At the PBEsol level, a neutral hafnium vacancy defect (Vac$_{Hf}$) in Hf$_{2}$Zr$_{2}$C$_{3}$O (R$\bar{3}$m) (calculated in a cell of 32 atoms) shows a near-Fermi-level density of states (DOS, window half-width ≈ 0.4 eV) of 0.199 states/eV per atom.
According to PBEsol, Fe$_{2}$CuAl$_{2}$Ga (I4/mmm) has a magnetic moment per atom of 0.05 μB/atom.
According to r2SCAN, a (10$\bar{1}$1)-oriented surface of VCo$_{6}$Ge$_{6}$ (P6/mmm) (3.7 Å thin film) (remark: doubtful: it includes the strain energy of another functional's geometry) has a surface energy σ of 1.32 J/m2.
At the PBEsol level, a (100)-oriented surface of NbPd (C2/m) (9.1 Å thin film) shows a near-Fermi-level density of states (DOS, window half-width ≈ 0.2 eV) of 1.019 states/eV per atom.
According to r2SCAN, a neutral Ni vacancy in MnNiF6 (R-3) (32-atom cell) has a net spin magnetisation per cell of 17.96 Bohr magnetons and a maximum atom-resolved spin moment of 2.639 Bohr magnetons.
At the r2SCAN level, Al substituting for In in Y2ScInN4 (R3m) (1 in 4) shows a unit-cell parameter a of 3.351 angstrom, a c-axis length of 32.29 angstrom, an average distance from the dopant site to its 6 nearest neighbors of 2.227 angstrom and a relative change in volume per atom of -1.968 %.
According to GFN1-xTB (tight binding), Ti$_{6}$C$_{3}$N$_{2}$ (C2/m) has a cell volume per atom of 10.4 Å³ per atom.
At the r2SCAN level, K$_{3}$NbO$_{2}$Se$_{2}$ (Fmm2) shows a formation energy of -1.91 eV per atom.
According to PET-OMAD-S (machine-learned potential), a neutral W vacancy in ZrTiW2Si8 (C222) (24-atom cell, from the pure elements) has an energy of formation of 2.81 eV.
According to vdW-DF3-opt1, a neutral Zr-on-Zn antisite in ZrCu9Zn2 (C2/m) (36-atom cell, from the pure elements) (remark: doubtful: it includes the strain energy of another functional's geometry) has an energy of formation of -1.21 eV.
According to HSE06, neutral antisite selenium on the sulfur sublattice (Se$_{S}$) (site 3 of 3) in ordered GeS$_{0.375}$Se$_{0.5}$Te$_{0.125}$ (Pm) (32-site supercell, all Δμ = 0 relative to the elemental phases) (remark: doubtful: it includes the strain energy of another functional's geometry) has an energy of formation of 0.05 eV.
At the PBEsol level, a (10$\bar{1}$0)-oriented surface of Nb$_{6}$CN$_{2}$ (P$\bar{3}$1m) (13.8 Å thin film) shows a surface energy σ of 2.99 J/m2.
At the r2SCAN level, a (010)-oriented surface of Hg$_{3}$Se$_{2}$Te (Cc) (13.3 Å thin film) shows an electron affinity of 4.79 eV.
According to rVV10, a (001)-oriented surface of RuSeTe (P2$_{1}$3) (12.3 Å thin film) has an electron affinity of 4.37 eV.
According to HSE06, a (11$\bar{2}$0)-oriented surface of MnPtGe (P$\bar{6}$m2) (4.2 Å thin film) has a calculated band gap of 0.00 eV.
At the HSE12s level, tetragonal Sr4Ti2MoRuO12 (I4/mmm, #139) shows a calculated band gap of 1.42 eV.
According to MACE-MPA-0 (machine-learned potential), a (001)-oriented surface of CoNi$_{5}$ (P2/m) (18.0 Å thin film) has a surface energy σ of 2.13 J/m2.
At the PBEsol level, a substitutional mercury impurity at the zinc site (Hg$_{Zn}$) (site 3 of 5) in ordered Cd$_{0.375}$Zn$_{0.625}$S$_{0.625}$Se$_{0.375}$ (Pm) (1 out of 10) shows a calculated largest eigenvalue gap in the neighborhood of the Fermi level of 0.879 eV and a calculated highest occupied to lowest unoccupied eigenvalue gap of 0.879 eV.
At the LDA level, a (10$\bar{1}$0) slab of WRu$_{5}$ (film thickness ca. 8 Å, Miller–Bravais indices {11-20} in the hexagonal parent, Co substitution at the outermost Ru positions) shows a near-Fermi-level density of states (DOS, window half-width ≈ 0.2 eV) of 1.407 states/eV per atom, a spin polarization near the Fermi level of -23.30 % and a maximum atom-resolved spin moment of 1.518 Bohr magnetons.
At the HSE06+D3(BJ) level, a neutral selenium vacancy defect (Vac$_{Se}$) (site 1 of 2) in ordered PtSSe$_{0.5}$Te$_{0.5}$ (Cm) (calculated in a cell of 36 atoms) shows a near-Fermi-level density of states (DOS, window half-width ≈ 0.4 eV) of 0.140 states/eV per atom.
At the HSE06 level, a substitutional iridium impurity at the tantalum site (Ir$_{Ta}$) in Ba$_{2}$LaTaO$_{6}$ (R$\bar{3}$) (1 out of 4) (remark: doubtful: it includes the strain energy of another functional's geometry) shows a substitution energy E$_{sub}$ of 8.58 eV.
At the LDA level, a substitutional sulfur impurity at the nitrogen site (S$_{N}$) (next to 4 Hf and 2 Zr) in ordered Hf$_{0.2}$Zr$_{0.6}$Ti$_{0.2}$N (I4mm) (1 out of 25) (remark: doubtful: it includes the strain energy of another functional's geometry) shows a substitution energy E$_{sub}$ of 3.11 eV.
According to optPBE-vdW, a substitutional cobalt impurity at the iron site (Co$_{Fe}$) (site 1 of 4) in Fe$_{7}$PtNi$_{6}$ (P4/mmm) (14.3% Co substitution) has a near-Fermi-level density of states (DOS, window half-width ≈ 0.4 eV) of 0.875 states/eV per atom, a spin polarization near the Fermi level of -42.60 %, a net spin magnetisation per cell of 21.18 Bohr magnetons and a maximum atom-resolved spin moment of 2.579 Bohr magnetons.
At the BLYP level, a substitutional titanium impurity at the niobium site (Ti$_{Nb}$) (site 1 of 2) in Nb$_{3}$Ni$_{5}$Sb$_{5}$ (C2) (1 out of 6) (remark: doubtful: it includes the strain energy of another functional's geometry) shows a substitution energy E$_{sub}$ of -0.44 eV.